formula  space group  method  maximum ρλ over the transport axes [×10⁻¹⁶ Ω m²]
La2MgPd3Zn4  P-4m2  r²SCAN  28.1